DFT results

Task: estimate the DFT-r2SCAN result for a substitutional O atom (OC) in carbon (Fd-3m, #227) (q = +2).
Answer: off-centre shift of oxygen relative to the lattice site 0.00 Å